Computed values

Compound; Space group; Functional; Result
hexagonal Gd2Ni12P7; #174; DFT-r2SCAN; heat of formation -0.79 eV atom⁻¹
monoclinic As2BaSi; #15; DFT-HSE06; "theoretical direct gap Eg^dir 1.26 eV; theoretical fundamental gap including spin–orbit effects 1.21 eV"
monoclinic Ce2PuRb3S6; #12; r2SCAN+rVV10; theoretical band gap Eg 0.38 eV
monoclinic FHfN; #14; DFT-r2SCAN; "per-atom electron population of the occupied Hf(5d) states 1.8; occupied Hf 5d band centre relative to the VBM -3.81 eV; per-atom electron population of the occupied N(2p) states 4.2; occupied N 2p band centre relative to the VBM -2.58 eV; per-atom electron population of the occupied F(2p) states 5.6; occupied F 2p band centre relative to the VBM -6.19 eV"